Simulation summary

the surface dissociation step AlBrCl2* + * → AlCl2* + Br* on Al/Sc-terminated Al3Sc(111) was studied in harmonic transition-state theory on r2SCAN+rVV10//rev-vdW-DF2 (remark: the same calculation in rev-vdW-DF2 missed its lab check on barriers), where its log10 k$_{f}$(200 °C) in s⁻¹ equals 11.3, its log10 k$_{f}$(300 °C) in s⁻¹ equals 11.6, its log10 k$_{f}$(400 °C) in s⁻¹ equals 11.7, its log10 k$_{b}$ (s⁻¹ per site, unit coverages) at 300 °C equals 9.5 and its common logarithm of the reaction probability per molecule striking the surface from the gas at 300 °C equals 0.0.
C on O's site next to C on O's site in monoclinic HfO2 (P21/c) (charge -1, spin 1/2, on the O site with 4 Hf at a mean 2.20 Å and the O site with 3 Hf at a mean 2.08 Å, about C1 symmetry, nucleus: C with 1 C at 1.47 Å and 3 Hf at 2.14 to 2.23 Å, part of the defect and with the most spin) was studied in r2SCAN on HSE06 geometries (remark: in a test radical the isotropic part was over 25% off the all-electron value), where its ¹³C Fermi contact term a equals 55.4 MHz and its ¹³C anisotropic hyperfine parameter b (A∥ = a + 2b) equals 34.8 MHz.
Within r2SCAN+rVV10 on rescaled rev-vdW-DF2 geometries, substitutional W at a top-layer Al site of the Al-terminated RuAl(100) surface (remark: the same calculation in rev-vdW-DF2 missed its lab check on pure metals) is found to have a formation energy of substitutional W on the Al site (referenced to the elemental solids) of 2.64 eV and an E$_{seg}$ (vs. equivalent site 5.8 Å deep, negative when this site is preferred) of 2.38 eV.
the loss of one H atom from adsorbed PH$_{2}$ to the Ir(111) surface, leaving PH* and H* was studied in optB88-vdW//rev-vdW-DF2 (remark: the same calculation in rev-vdW-DF2 missed its lab check), where its transition-state energy relative to the adsorbed reactant equals 0.30 eV.
gaseous RhCl2(NH2)⁺ (doublet, cation of: amidodichlororhodium) was studied in r2SCAN-D4//ωB97X-D3(BJ), where its electronic energy of the quartet relative to the doublet equals 0.34 eV.
$\mathrm{Cr_{Al}}$ in corundum (aluminium oxide) (net spin 3 μB at charge 0 and 4 μB at charge -1) was studied in DFT-r2SCAN, where its generalised configuration coordinate offset ΔQ between the 0 and -1 charge states equals 1.65 amu^½ Å and its largest single-atom relaxation between charge states 0 and -1 equals 0.15 angstrom.
Within RPBE//rev-vdW-DF2, cyclo[CCH$_{2}$CH$_{2}$CH(O)CHCH$_{2}$CH$_{2}$CH]* + O* → cyclo[CCH(O)CH$_{2}$CH$_{2}$CCHCH$_{2}$CH$_{2}$]* + OH* on Ru(0001) is found to have an E$_{a}$ relative to separately adsorbed reactants of 1.45 eV.
the negative-ion formation pathway Al(OH) + e⁻ → OH⁻ + Al in the gas phase was studied in CCSD(T)//ωB97X-D3(BJ) (remark: not checked against measurements), where its 0 K thermochemical threshold energy equals 3.84 eV.
Within rev-vdW-DF2//r2SCAN+rVV10, the reaction O-[C3H9Si]* + Ta(NtBu)(NMe2)3 → O-Ta(NtBu)(NMe2)2* + [C3H9Si]NMe2 (Ta(NtBu)(NMe2)3 = (tert-butylimido)tris(dimethylamido)tantalum) at a full inhibitor layer of (dimethylamino)trimethylsilane (bound by SiMe3(NMe2) + H* → SiC3H9* + C2H7N; 0.7 per nm²) on methyl-terminated amorphous SiO$_{2}$ with residual OH (2.8 Si-CH$_{3}$ and 1.4 OH per nm²), a model of SiOCH (1.45 nm² cell) (remark: not checked against measurements; one patch of a glass that a learned potential made; the slab may have a lower form) is found to have a ΔE$_{rxn}$ (separated reactants → adsorbed products) of -0.27 eV and a reaction energy from the separated reactants to the separated products of -0.31 eV.
Bis(ethylbenzene)molybdenum adsorbed on amorphous Ta2O5 with 4.7 OH per nm² (1.27 nm² cell) was studied in transition-state theory on r2SCAN+rVV10 (remark: not checked against measurements; crowded by its periodic images; one patch of a glass that a learned potential made; the slab has a lower form), where its Arrhenius desorption activation energy of the intact molecule at 250 °C equals 1.28 eV, its log10 of the desorption prefactor of the molecularly adsorbed species in s⁻¹ at 250 °C equals 18.5, its log10(k$_{des}$/s⁻¹) for molecular desorption at 150 °C equals 3.2, its log10(k$_{des}$/s⁻¹) for molecular desorption at 250 °C equals 6.1, its log10(k$_{des}$/s⁻¹) for molecular desorption at 350 °C equals 8.1 and its log10(k$_{des}$/s⁻¹) for molecular desorption at 450 °C equals 9.5.
Within r2SCAN with semicore states, an O atom (bonded to 3 In at 2.08 to 2.12 Å) in low-density a-InGaZnO$_{4}$ (ρ = 4.75 g/cm³) (defect-free, quenched sample 7) (remark: such values missed their lab check; a learned potential made the glass) is found to have a ¹⁷O quadrupolar coupling constant C_Q of 4.80 MHz.
Within scalar-relativistic r2SCAN, the K + I system (two neutral atoms in free space) (lowest electronic state found, spin-unrestricted) is found to have a N$_{α}$ − N$_{β}$ at R = 0.25 Å of 2, a N$_{α}$ − N$_{β}$ at R = 0.35 Å of 0.00, a N$_{α}$ − N$_{β}$ at R = 0.4 Å of 0.00, a N$_{α}$ − N$_{β}$ at R = 0.45 Å of 0.00, a N$_{α}$ − N$_{β}$ at R = 0.5 Å of 2 and a N$_{α}$ − N$_{β}$ at R = 0.6 Å of 2.
Within ωB97M-V/C-PCM//B3LYP-D4, the aqueous cleavage of the B-O bond of [B(OH)F2-OSiH3]⁻ (a cluster model of borosilicate glass) by water (3 further explicit waters, in pure water, dissociative path) (remark: this method missed its lab check; no saddle was found, so a constrained structure stands in for it; in ωB97M-V/SMD it lies below a neighboring minimum, so is no barrier from that side) is found to have a ΔG‡(TS2) with respect to the separated reactants for B–O bond formation at 25 °C of 86.8 kJ mol⁻¹.
B11 CuTi was studied in PBEsol + Boltzmann transport (remark: the same calculation in r2SCAN missed its lab check), where its ρ$_{a}$(673 K), phonon-limited equals 36.3 μΩ-cm, its electron-phonon resistivity at 673 K along [001] equals 48.8 μΩ-cm and its orientationally averaged phonon-limited resistivity at 673 K equals 39.7 μΩ-cm.
Within PBEsol on HSE06 geometries, $\mathrm{Co_{Si}}$ in 4H-carborundum (4H polytype, charge 0, spin 1/2, on the hexagonal site of Si, about Cs symmetry, nucleus: C with 3 Si at 1.87 to 1.89 Å and 1 Co at 1.93 Å, 1.93 Å from the atom with the most spin, mean of 2 alike) (remark: may be spin-contaminated) is found to have a ¹³C Fermi contact term a of -4.32 MHz, a ¹³C anisotropic hyperfine parameter b (A∥ = a + 2b) of -2.54 MHz and a spin-up minus spin-down electron count in the atom's Voronoi cell of 0.015 electrons.
the gas-phase dissociative ionization e⁻ + SnF3Cl → SnF3⁺ + Cl + 2 e⁻ was studied in ωB97M-V//ωB97X-D3(BJ) (remark: not checked against measurements), where its 0 K thermochemical threshold energy equals 13.69 eV.
Within HSE06 + Boltzmann transport with a constant mean free path, CuZrSi (Pnma) (r2SCAN structure, axes b < a < c) (remark: the same calculation in r2SCAN missed its lab check) is found to have an ordinary R$_{H}$ at 295 K (H ∥ a, low-field limit, negative if electron-like) of 3.16 ×10⁻¹⁰ m³/C, a weak-field ordinary Hall coefficient at 295 K with the magnetic field along the b axis of 4.44 ×10⁻¹⁰ m³/C, a low-field ordinary Hall coefficient R$_{H}$ at 295 K for B ∥ c of 1.22 ×10⁻¹⁰ m³/C and an ordinary ⟨R$_{H}$⟩ (295 K, B → 0, orientation average) of 2.94 ×10⁻¹⁰ m³/C.
Within r2SCAN+rVV10//rev-vdW-DF2, the surface reaction NH$_{2}$* + O* ⟶ NH* + OH* on the Mo(111) slab (remark: the same calculation in rev-vdW-DF2 missed its lab check) is found to have an E$_{a}$ relative to separately adsorbed reactants of 0.83 eV.
Within DFT-r2SCAN, nitrogen incorporated in place of oxygen in an amorphous In-Zn-O network (In-to-Zn ratio of 5 to 1) (at an O site originally bonded to Zn at 1.93 Å, In at 2.10 Å, In at 2.14 Å) (remark: a learned potential made the glass; not checked against measurements, and a related check on crystals missed; the RPA puts such levels lower in energy; one site in one model; in a larger cell the conduction band may take its electrons) is found to have a (+/-) thermodynamic transition level below the conduction band edge of -0.18 eV.
ZrO$_{2}$ (polar orthorhombic Pca2₁) doped with Al on 6.25% of the cation sublattice and charge-balanced by vacancies on 1.56% of O sites ((001) film at -3% biaxial strain, one quasi-random Zr30Al2O63 cell, uniform polarization reversal with oxygen crossing the cation planes, through Pbcm) was studied in DFT-PBEsol (remark: not checked against measurements), where its energy barrier for polarization reversal equals 98.0 meV per formula unit, its energy difference between the reversed and initial states at fixed dopant positions equals 17.2 meV per formula unit and its half of the polarisation reversal 2P_s along the c-axis equals 65.9 μC/cm².
a free-standing (100) film of 2 cation layers cut from body-centred tetragonal (P42/mnm) GaN (indexed on a 5.5 × 5.5 × 3.2 Å cell, bare) was studied in r2SCAN+rVV10 (remark: not checked against measurements), where its average metal–nitrogen bond distance for surface N bonded to 3 cations equals 1.84 angstrom, its mean Bader charge q$_{B}$ of μ_3-N at the surface equals -1.60 e, its average metal–nitrogen bond distance for surface N bonded to 4 cations equals 1.95 angstrom and its mean Bader charge q$_{B}$ of μ_4-N at the surface equals -1.62 e.
rupture of the Si–O bond of SiF$_{3}$-OSiH$_{3}$ (a molecular model of SiO$_{2}$) on water attack assisted by 1,2-diaminoethane in aqueous medium (3 further explicit waters, etchant at 1 mol/L, associative path) was studied in PBE0-D3(BJ)/SMD//B3LYP-D4 (remark: this method missed its lab check; the change with temperature is unreliable; another path, with a much lower barrier, may be taken instead), where its log10 of the pseudo-first-order Eyring rate constant per bond in s⁻¹ at 80 °C and 1 mol/L etchant equals 5.9.
Within ωB97M-V//ωB97X-D3(BJ), the gas-phase dissociative ionization e⁻ + SiF2(SMe) → SiF2⁺ + SMe + 2 e⁻ (remark: not checked against measurements) is found to have a 0 K thermochemical threshold energy of 12.24 eV.
Within DFT-r2SCAN, a Zn atom (bonded to 4 O; 3.70 Å from the defect) at an O vacancy holding one H (charge +1; as H on metal; the missing O was bonded to 3 In and 1 Ga; nearest metals Ga at 1.8 Å, In at 2.4 Å, In at 2.5 Å, In at 2.5 Å and Ga at 3.6 Å) in amorphous multicomponent oxide with In, Ga and Zn cations in a mole ratio of 2:1:2 (remark: not checked against measurements; a learned potential made the glass; without the cell's charged background, about 0.2 eV higher per unit of positive charge; with the core hole its sign may differ) is found to have a Zn 1s binding energy shift in the initial-state approximation, relative to the Zn mean in the pristine film of 0.33 eV and an initial-state Zn 1s core-level binding energy shift relative to the same atom in the defect-free structure of -0.01 eV.
Within r2SCAN-D4//ωB97X-D3(BJ), the gas-phase dissociation BH3(thf) → BH2(thf) + H (thf: tetrahydrofuran) (remark: not checked against measurements) is found to have a BDE(0 K) of 4.10 eV.
Within LAK on r2SCAN geometries, a Ga atom (bonded to 4 O at 1.82 to 1.86 Å) in amorphous multicomponent oxide with In, Ga and Zn cations in a mole ratio of 2:1:1 (defect-free, quenched sample 5) (remark: such values missed their lab check; a learned potential made the glass) is found to have a ⁷¹Ga C_Q of 18.8 MHz.
Within PBE0-D3(BJ)//ωB97X-D3(BJ), the gas-phase ion-pair dissociation e⁻ + NiCl$_{2}$ → NiCl⁺ + Cl⁻ + e⁻ (remark: not checked against measurements) is found to have a 0 K thermochemical threshold energy of 9.43 eV.
Within scalar-relativistic r2SCAN, the Si + Ta system (two neutral atoms in free space) (lowest electronic state found) is found to have an energy spacing of the two most stable electronic configurations identified at an interatomic distance of 1.3 Å of 0.23 eV, an energy spacing of the two most stable electronic configurations identified at an interatomic distance of 1.4 Å of 0.08 eV, an energy spacing of the two most stable electronic configurations identified at an interatomic distance of 1.6 Å of 0.15 eV, an energy spacing of the two most stable electronic configurations identified at an interatomic distance of 1.8 Å of 0.05 eV, an energy spacing of the two most stable electronic configurations identified at an interatomic distance of 2 Å of 0.06 eV and an energy spacing of the two most stable electronic configurations identified at an interatomic distance of 2.2 Å of 0.05 eV.
Within r2SCAN+rVV10, a single Al atom on unsupported pristine trigonal-prismatic (1H) monolayer WSe$_{2}$ at 2% equibiaxial tensile strain (where it lands) (remark: this method missed its lab check) is found to have a perpendicular distance from the mid-plane of the sheet of 3.41 angstrom.
Within RPBE on rescaled r2SCAN geometries, B trapped at a vacancy of Ru in RuSi (Pm-3m) (B next to 2 Si and 4 Ru, host Si displaced off the lattice sites) (remark: not checked against measurements) is found to have a binding energy of interstitial boron to the vacancy excluding ZPE (positive for attraction) of 0.64 eV and a zero-point-corrected vacancy binding energy E$_{bind}$ of interstitial B (ZPE from r2SCAN, positive when binding is favorable) of 0.65 eV.
the gas-phase reaction CdMe2 + NH3 → CdMe(NH2) + CH4 was studied in r2SCAN-D4//PBE0-D3(BJ) (remark: not checked against measurements), where its ΔH_298K for the reaction equals -23.5 kJ mol⁻¹.
Within CCSD(T)//ωB97X-D3(BJ) (ωB97X-V for some structures), gas-phase ligand exchange between WF$_{6}$ and BH$_{3}$ to form WHF$_{5}$ and BH$_{2}$F (remark: not checked against measurements; its basis overbinds saddles with such heavy atoms, so the barrier is probably too low) is found to have an enthalpy of the singlet transition state for step 2 of 2 relative to the separated reactants at 298 K of 18.4 kJ mol⁻¹.